Calculated properties

Co2S6Ta9 (No. 189), point defect Ni_Co, 1 out of 4; DFT (r2SCAN); energy of substitution: -0.23 eV